First-principles data

HSE06 hybrid DFT run on hydrogen interstitial (H_i) in the vicinity of the SiO₂–4H-SiC(112̄0) interface, amorphous SiO₂ layer, 2.2 Å away from interface 1, bonded to 1 oxygen atom(s) when the charge is +1 and 1 when it is -1 (remark: one site in one model; one charge is only metastable; includes a wider rearrangement of the stack; the defect moves or rebonds away from this site; the H stays a proton, with its electrons on the stack's own atoms; its depth differs with its charge; this method missed its lab check; includes rebonding) finished: vertical 0-to-+1 level measured from the valence band maximum of 4H-SiC = 1.08 eV, ionic relaxation energy in charge state +1 after a vertical transition from charge state 0 = 2.71 eV, offset ΔQ of the potential energy minima in the configuration coordinate diagram, +1/0 = 9.5 amu^½ Å
HSE06 hybrid DFT run on carbon interstitial (C_i) in the vicinity of the Al₂O₃–4H-SiC(0001) interface, interface 2, 4H-SiC (0001̄) (C face)/amorphous Al₂O₃, d = 1.7 Å into the Al₂O₃, in the 0 charge state bonded to 1 Al + 2 O, in the -4 charge state to 2 Al + 1 O (remark: one site in one model; a metastable level; includes a wider rearrangement of the stack; involves a charge that breaks a bond of the interface's own; the defect moves or rebonds away from this site; not converged with the cell's size; this method missed its lab check; includes rebonding) finished: vertical -3-to--4 level measured from the valence band maximum of 4H-SiC = 3.86 eV, ionic relaxation energy in charge state -4 after a vertical transition from charge state -3 = 1.83 eV, vertical -4-to--3 level measured from the valence band maximum of 4H-SiC = 0.99 eV, ionic relaxation energy in charge state -3 after a vertical transition from charge state -4 = 1.04 eV, offset ΔQ of the potential energy minima in the configuration coordinate diagram, -3/-4 = 10.8 amu^½ Å